{"compound": "CuGa15As15At", "space_group": "Cm", "method": "r2SCANh", "computed bandgap [eV]": 0.88}
{"compound": "hexagonal BaHfN2", "space_group": "P63/mmc, hexagonal", "method": "r2SCAN+rVV10", "B0 [GPa]": 161}